Calculated properties

- cubic boron arsenide, Be–vacancy complex (Be_B–Va_As), lowest-energy structure taken separately for each charge: r2SCAN meta-GGA (remark: not checked against measurements) lowest principal elastic dipole moment at charge 0 (positive sign: defect expands the lattice) -6.8 eV, median of the three elastic dipole tensor eigenvalues for the defect with charge 0 (positive when the crystal tends to expand) 0.7 eV, maximum eigenvalue of the elastic dipole tensor Pij for q = 0 (positive = expansive) 0.7 eV
- aqueous hydrolysis of the Si-O bond joining Si(CH₂Cl)(CH₃)₂ and OSiH₃ in a silylated-oxide or low-k-film cluster model, with water as the only reagent, neat H₂O, 3 added explicit H₂O, associative route other than the lowest-lying one located: ωB97M-V/SMD//B3LYP-D4 (remark: this method missed its lab check) overall free-energy barrier ΔG‡ (25 °C, largest climb from the reactants or any earlier minimum) 137.0 kJ/mol
- diamond cubic silicon in No. 227, B–Si complex (B_Si–Siᵢ), net spin moment: 0 μB for charge +1, 1 μB for charge 0: r2SCAN meta-GGA (remark: one charge is never the lowest (negative U); such values missed their lab check) energy released on relaxing charge state +1 from the equilibrium geometry of charge state 0 to its own 0.64 eV, Huang–Rhys factor S for relaxation in charge state +1 from the geometry of charge state 0 22, effective phonon energy ħΩ in charge state +1, along the +1/0 configuration coordinate 29 meV, effective phonon energy ħΩ in charge state 0, along the +1/0 configuration coordinate 21 meV
- gaseous HfCl3(OCH2CF3), name: trichloro(2,2,2-trifluoroethoxo)hafnium: binary-encounter-Bethe (BEB) theory on G0W0 levels//ωB97X-D3(BJ) (remark: not checked against measurements) peak total electron-impact ionisation cross-section 22.2 Å², electron energy at which the ionization cross section peaks 84 eV
- reaction Co(iPr-dad)* → Co(CH3CH(CH3)NCHCNCH(CH3)CH3)* + H* on Co/Si-terminated CoSi2(110), iPr-dad: 1,4-diisopropyl-1,4-diazabutadiene: harmonic transition-state theory on RPBE//rev-vdW-DF2 (remark: the barrier may be too low, as DFT didn't follow the whole path; the barrier may be far too high, as the path may not begin at the reactant's lowest pose) log10 of the forward rate constant in s⁻¹ at 200 °C 8.2, log10 of the forward rate constant in s⁻¹ at 300 °C 9.2, log10 of the forward rate constant in s⁻¹ at 400 °C 10.0, log10 of the reverse rate coefficient in s⁻¹ per surface site at 300 °C, for unit coverages of the reacting species 7.8
- gas-phase reaction WO(CH₃O)Cl₃ + CH₃OH → WO(CH₃O)₂Cl₂ + HCl: ωB97X-D3(BJ) ΔS of reaction at 1 bar and 298 K -30.5 J/(mol K), ΔZPVE from reactants to products -8.7 kJ/mol
- clean TiN(100) slab, band of the N-Si stretch of Si bonded to three C and N (mixed with the Ti-N stretch of N bonded to Si and five Ti; motion of the slab's own bonds; one mode per cell) at the reacting site after the step SiMe3Cl → SiMe3* + Cl*, lateral cell size 1.2 nm²: rev-vdW-DF2 (remark: such values missed their lab check in r2SCAN+rVV10; the product may have lower forms) ν̃_harm 731 cm^-1
- HCOOH* → HCO* + OH* over Mo(110) precovered with acetylacetonate at 2.3 nm⁻², 1.75 nm² cell, acac: acetylacetonate: rev-vdW-DF2 (remark: this method missed its lab check on clean surfaces' barriers; the layer has a lower arrangement that the search missed; the clean surface's cell may differ in width) coverage-induced shift of the transition-state energy from its clean-surface value, both relative to the gas phase 0.87 eV
- H-terminated Si₀.₅Ge₀.₅(100)-(2×1) (one H per dimer atom) after addition of 2.4 HCl per nm², recoil ejection of Cl from the surface, momentum imparted along the outward normal to the topmost atom, Cl, held to the surface by 1 Cl-Si bond, 1.22 nm² surface cell at 0 K: r2SCAN molecular dynamics (remark: not checked against measurements) outward translational energy of desorbed Cl₃Si (estimated, 4.203 eV recoil) 0.08 eV, outward translational energy of desorbed Cl₃Si (estimated, 6.177 eV recoil) 0.65 eV, outward translational energy of desorbed Cl₃Si (estimated, 6.517 eV recoil) 0.69 eV
- amorphous InZnO_x (In/Zn = 1/3), Zn atom (bonded to 4 O; 3.46 Å from the defect) at an O vacancy with one H 2.1 Å away (charge -1; as H on metal; the missing O was bonded to 2 In and 2 Zn; the metals nearest to the vacant site are Zn at 1.7 Å, In at 2.0 Å, Zn at 2.3 Å, In at 2.6 Å and Zn at 2.6 Å): r2SCAN meta-GGA (remark: such values missed their lab check; a learned potential made the glass; it may ionize in a larger cell; metals trap two of the electrons, and in HSE06 such forms are almost never as stable as charge +1) ⁶⁷Zn quadrupolar coupling constant C_Q 20.2 MHz, electric-field-gradient (EFG) asymmetry η 0.31
- a free-standing (011) film of 10 cation layers cut from polar orthorhombic (Pca21) ZrO2, polar axis c, bare: r2SCAN+rVV10 (remark: not checked against measurements; it may have no barrier to the lower form; only metastable) average bond length d_avg of O coordinated to 2 metal atoms at the surface with positive polarization charge 2.01 Å, mean net Bader charge of O coordinated to 2 metal atoms at the positive polar face -1.26 e, average bond length d_avg of O coordinated to 3 metal atoms at the surface with positive polarization charge 2.17 Å, mean net Bader charge of O coordinated to 3 metal atoms at the positive polar face -1.34 e
- reaction SiH3N(CH3)2* → N(CH3)2* + SiH3* on Si-terminated PtSi(011) (axes b < a < c) precovered with 6.3 Cl per nm², simulation cell of 1.58 nm² in the surface plane: rev-vdW-DF2 (remark: this method missed its lab check on clean surfaces' barriers; the surface itself rearranges) ETS − EIS, with the adsorbed reactant as initial state 1.17 eV, apparent activation energy relative to the gas-phase reactant 0.81 eV
- a single Mg adatom at an A step (with a square microfacet) of Al(111): r2SCAN+rVV10 (remark: this method missed its lab check on barriers) activation energy for adatom hopping on the upper terrace 0.019 eV, Ea for hopping along the step foot 0.236 eV, activation energy for hopping down over the step edge, starting at the upper edge 0.207 eV, additional step-edge barrier for hopping down, taken as descent saddle energy minus terrace saddle energy 0.166 eV, step-down diffusion barrier via atomic exchange, relative to the upper-edge site 0.114 eV, step-edge (Ehrlich–Schwoebel) barrier for interlayer exchange, descent saddle minus terrace saddle 0.072 eV
- amorphous InZnO_x (In/Zn = 1/2), O atom (neighbours In at 2.04 Å (which has 5 O), In at 2.10 Å (6 O), In at 2.20 Å (5 O), Zn at 2.40 Å (5 O)), pristine, quenched model 4, 1 eV broadening, energies calibrated against the measured ZnO peak: r2SCAN with a full core hole (remark: such values missed their lab check; a learned potential made the glass) energy of the 5th of 5 peaks in the oxygen K-edge X-ray absorption spectrum 545.2 eV
- rutile stannic oxide in No. 136, Ru on the Sn site, net spin moment: 3 μB for charge +1, 2 μB for charge 0: DD-r2SCAN transition level ε(+/0) measured from the VBM 1.89 eV, transition level ε(+/0) measured down from the CBM 2.10 eV
- osmium in No. 194, Se substituting for Os at the I2 intrinsic stacking fault on (0001): r2SCAN meta-GGA (remark: this method missed its lab check; the reference site may not be converged) change in fault energy per 1% of sites, estimated for a dilute random solid solution -52.8 mJ/m²